DFT results

We ran r2SCAN meta-GGA on the molecular O₂ interstitial defect in amorphous InGaO (In/Ga = 2/1) (void-adjacent site where it sits as triplet O₂ in charge state 0, neither O bonded to a metal) (remark: a learned potential made the glass; not checked against measurements, and a related check on crystals missed; one site in one model) and found that its transition level below conduction band (0/-1) is -0.13 eV.
When the reaction Ta(Cp)* + H* → Ta* + CpH* on Si-terminated TaSi2(10-12) is calculated with rev-vdW-DF2 (remark: the saddle is only one stage's, and another may be higher; DFT didn't follow the whole path), the Ta-C distance in the transition state (breaking bond) is 3.65 Å, the C-H distance in the transition state (forming bond) is 1.10 Å, the magnitude of the transition state's imaginary frequency (rigid slab) is 55 cm-1, the net Bader charge on the adsorbate in the transition state is -0.06 e and the zero-point correction to the forward barrier is -0.04 eV.
When Cl migration by the interstitial mechanism in Ni (space group Fm-3m) (ferromagnetic) is calculated with PBEsol + harmonic transition-state theory on rescaled RPBE geometries and vibrations (remark: not checked against measurements; most of the impurity would be trapped at vacancies, so a measured diffusivity would be lower), the log10 of the diffusivity in m²/s (100 °C) is -15.2, the log10 of the diffusivity in m²/s (400 °C) is -11.2, the log10 of the diffusivity in m²/s (800 °C) is -9.4, the activation energy of diffusion (Arrhenius slope at 400 °C) is 0.65 eV and the log10 of the diffusion prefactor D0 in m²/s (400 °C) is -6.3.
We ran harmonic transition-state theory on rev-vdW-DF2 on the reaction hfac* + HCOOH* → Hhfac* + HCOO* on Cu(111) (Hhfac: hexafluoroacetylacetone (enol), hfac: hexafluoroacetylacetonate) (remark: this method missed its lab check on barriers) and found that its log10 of the forward rate constant in s⁻¹ (200 °C, per site at unit coverages) is 11.9, its log10 of the forward rate constant in s⁻¹ (300 °C, per site at unit coverages) is 11.7, its log10 of the forward rate constant in s⁻¹ (400 °C, per site at unit coverages) is 11.6 and its log10 of the backward rate constant in s⁻¹ (300 °C, per site at unit coverages) is 10.4.
We ran r2SCAN meta-GGA on monoclinic (P21/c) ZrO2 with Mo on 6.25% of the cation sites and compensating vacancies on 3.12% of the cation sites (stress-free, one quasi-random Zr29Mo2O64 cell) and found that its mean static permittivity (at fixed strain) is 21.2, its lowest principal static permittivity (at fixed strain) is 18.3, its middle principal static permittivity (at fixed strain) is 22.3 and its highest principal static permittivity (at fixed strain) is 23.0.
When interstitial Ti in β-Si3N4 (space group P63/m) (charge +1, spin 3/2, about S6 symmetry, nucleus: Ti with 6 N at 2.43 Å, part of the defect and with the most spin) is calculated with HSE06 hybrid DFT (remark: transition-metal guests' couplings missed their lab check; much of the isotropic part may be the PAW potential's error; the orbital term is left out, and may be large), the principal ⁴⁷Ti hyperfine value (smallest in size) is 4.30 MHz, the principal ⁴⁷Ti hyperfine value (middle in size) is 8.37 MHz, the principal ⁴⁷Ti hyperfine value (largest in size) is 8.37 MHz and the core-polarization part of the isotropic ⁴⁷Ti hyperfine coupling is 39.0 MHz.
When the reaction Ru(tmm)(CO)3 → Ru(tmm)(CO)2* + CO (Ru(tmm)(CO)3 = tricarbonyl(trimethylenemethane)ruthenium) on amorphous Si₂N₂O functionalized with NH₂ at 1.7/nm², OH at 3.4/nm² and NH at 3.4/nm² (in-plane cell area 1.18 nm²) is calculated with rev-vdW-DF2//r2SCAN+rVV10 (remark: r2SCAN+rVV10 missed its lab check on barriers; its edge-sharing tetrahedra may be unusually reactive; one patch of a glass that a learned potential made; the slab has a lower form), the activation barrier (from the adsorbed state) is 1.67 eV and the transition-state energy (relative to the separated reactants) is 1.04 eV.
When the reaction CH3C(CH)OH* → CH2C(CH)OH* + H* on Pt(111) is calculated with harmonic transition-state theory on rev-vdW-DF2 (remark: this method missed its lab check on barriers), the log10 of the forward rate constant in s⁻¹ (200 °C) is 4.4, the log10 of the forward rate constant in s⁻¹ (300 °C) is 5.9, the log10 of the forward rate constant in s⁻¹ (400 °C) is 7.0 and the log10 of the backward rate constant in s⁻¹ (300 °C, per site at unit coverages) is 5.0.
We ran DFT-LDA on polar orthorhombic (Pca21) HfO2 with Ta on 12.5% of the cation sites and N on 6.25% of the anion sites (stress-free, one quasi-random Hf28Ta4O60N4 cell) (remark: not checked against measurements) and found that its Hill bulk modulus is 245 GPa and its Hill shear modulus is 122 GPa.
When amorphous indium gallium magnesium oxide with In:Ga:Mg = 1:1:1 is calculated with HISS (remark: a learned potential made the glass; not checked against measurements; larger cells give narrower gaps), the calculated gap with tail states is 3.87 eV.
We ran r2SCAN+rVV10 on originally bare cubic-phase TaN(100) in which 2.6 N per nm² were replaced by 3 Cl apiece (0.77 nm² slab cell) (remark: r2SCAN+rVV10's magnetism here may be an artefact; the starting surface has a lower form) and found that its number of broken back bonds in the cell is 0.0.
When one Na atom on free-standing monolayer 1H-WSe2 with one W vacancy is calculated with RPBE on r2SCAN+rVV10 geometries (remark: not checked against measurements; leaving the opening costs more), the barrier to pass through the sheet from its deepest site is 1.14 eV.
When Ruddlesden-Popper Sr3Ti2O7 with 2 Pb for Sr in 2 formula units (lowest arrangement found, stress-free, space group P-1) is calculated with r2SCAN+rVV10 (remark: not checked against measurements), the mean bond length of Sr is 2.703 Å, the shortest bond of Sr is 2.530 Å, the effective coordination number of Sr is 10.0, the largest displacement of Sr from its ideal site is 0.05 Å, the mean bond length of Pb is 2.546 Å and the shortest bond of Pb is 2.358 Å.
When the gas-phase reaction PCl2(OtBu) → PCl2 + OtBu is calculated with a collision-limit estimate on CCSD(T)//PBE0-D3(BJ) (remark: not checked against measurements), the log10 of an upper bound on the high-pressure rate constant in s⁻¹ (200 °C) is -20.2, the log10 of an upper bound on the high-pressure rate constant in s⁻¹ (300 °C) is -13.3 and the log10 of an upper bound on the high-pressure rate constant in s⁻¹ (400 °C) is -8.4.
When the reaction Ru(chd)(CO)3* → Ru(cyclo[CH2CHCHCHCHCH])(CO)3* + H* on Ru(0001) (chd: 1,3-cyclohexadiene) is calculated with r2SCAN+rVV10//rev-vdW-DF2 (remark: the same calculation in rev-vdW-DF2 missed its lab check), the activation barrier from the adsorbed reactant is 0.52 eV and the energy of the transition state relative to the gas-phase reactant is -3.87 eV.
We ran r2SCAN+rVV10 on the reaction OH* + Hacac → acac* + H2O (Hacac = acetylacetone (enol)) on amorphous WO3 with 4.1 OH per nm² (a model of tungsten's native oxide) (1.46 nm² cell) (remark: this method missed its lab check on barriers; one patch of a glass that a learned potential made) and found that its activation barrier (from the adsorbed state) is 1.38 eV and its transition-state energy (relative to the separated reactants) is 0.26 eV.